r2SCAN+D3(BJ)-ATM predicts that the point defect V$_{\mathrm{Ca}}$[0] in Ca$_2$In$_8$Rh (P4/mmm, No. 123) (33-atom cell) has a density of states within about 0.4 eV of the Fermi level of 0.384 states/eV per atom.
PET-OMat-S (machine-learned potential) gives TiCuAl (P-6m2) (remark: without LO-TO splitting) a highest zone-center phonon of 350 cm⁻¹.
HSEsol gives an ultrathin sheet of Bi$_2$GaSbTe$_6$ (Pm, No. 6) (1 layer) (remark: doubtful: this k-mesh is coarse for a metal) an ionization energy of 5.4 eV.
PET-OMat-S (machine-learned potential) gives the point defect V$_{\mathrm{Ti}}$[0] (13-fold site) in Ni$_4$Si$_4$Ti$_3$ (C2/m, No. 12) (33-atom cell, from the pure elements) a formation energy of 3.2 eV.
HISS gives the point defect Te$_{\mathrm{Zr}}$[0] in a sheet of S$_4$TeZr (36-atom cell) a calculated widest gap near the Fermi level of 1.960 eV and a calculated gap between filled and empty levels of 1.960 eV.
r2SCAN+D3(BJ)-ATM predicts that the (001) surface of Ag8Cu (P-1) (6.1 Å film) has a calculated band gap of 0.0 eV.
DFT (PBEsol) gives Pt substituting for B in zinc-blende BP (F-43m) (1 in 27) (remark: doubtful) a net spin moment of the cell of 0.116 μB and a largest spin moment on one atom of 0.016 μB.
PET-OMat-S (machine-learned potential) gives the point defect Vac$_{\mathrm{Al}}$[0] in AlV$_7$ (Cmmm, No. 65) (32-atom cell, Al-rich) a formation energy of 3.1 eV.